Task: estimate the r²SCAN result for a neutral Ta vacancy in Ta2V3Si (tantalum vanadium silicide) [P63/mmc] (tantalum chemical potential at its upper limit) (remark: ends as V on Ta's site beside a vacancy of V).
Answer: change of net moment 0.0 μB

Task: estimate the r²SCAN result for a neutral Sb vacancy in Ru9Zn7Sb8 [Fm-3m] (site 8c at 0.25 0.25 0.25, Sb-rich) (remark: ends as Ru on Sb's site, 4.9 Å from a vacancy of Ru).
Answer: change of net moment 0.0 μB

Q: What does r²SCAN give for a neutral Y vacancy in intermetallic YMg4Cu [Cmmm] (Wyckoff site 4g, x = 0.3, y = 0, z = 0, yttrium-rich environment) (remark: ends as Mg on Y's site, 4.1 Å from a vacancy of Mg)?
A: The change of net moment is 0.0 μB.

Q: What does r²SCAN give for a neutral Ga vacancy in In3GaP4 (indium gallium phosphide) [P-43m] (gallium chemical potential at its upper limit) (remark: ends as P on Ga's site beside a vacancy of P)?
A: The change of net moment is 0.9 μB.

Q: What does r²SCAN give for a neutral In vacancy in intermetallic YCu4In [F-43m] (indium chemical potential at its upper limit) (remark: ends as Cu on In's site, 4.7 Å from a vacancy of Cu)?
A: The change of net moment is 0.0 μB.

Task: estimate the r²SCAN result for a neutral Si vacancy in black dioptase (copper(II) metasilicate) [R-3] (silicon chemical potential at its upper limit) (remark: ends as another defect, in which one Cu atom has moved into the empty site).
Answer: change of net moment 2 μB

Q: What does r²SCAN give for a neutral Sb vacancy in NiAs-type IrSb (antimony chemical potential at its upper limit) (remark: ends as Ir on Sb's site, 4.8 Å from a vacancy of Ir)?
A: The change of net moment is 0.0 μB.

Task: estimate the r²SCAN result for a neutral Ir vacancy in Ca5Ir3O12 (calcium iridium oxide) [P-62m] (iridium chemical potential at its upper limit) (remark: ends as Ca on Ir's site, 3.9 Å from a vacancy of Ca).
Answer: change of net moment 1 μB

Q: What does r²SCAN give for a neutral Ni vacancy in intermetallic TaNiRuIr [Pmmm] (nickel chemical potential at its upper limit) (remark: ends as Ru on Ni's site, 4.7 Å from a vacancy of Ru)?
A: The change of net moment is 0.0 μB.

Task: estimate the r²SCAN result for a neutral Ru vacancy in AlRuO4 [P21/c] (Ru-rich) (remark: ends as Al on Ru's site, 4.5 Å from a vacancy of Al).
Answer: change of net moment 4 μB

Q: What does r²SCAN give for a neutral Y vacancy in intermetallic YSc4Al5 [P4/mmm] (yttrium chemical potential at its upper limit) (remark: ends as Sc on Y's site beside a vacancy of Sc)?
A: The change of net moment is 0.0 μB.

Task: estimate the r²SCAN result for a neutral Pt vacancy in fct CoPt (platinum chemical potential at its upper limit) (remark: ends as Co on Pt's site, 4.6 Å from a vacancy of Co).
Answer: change of net moment -0.6 μB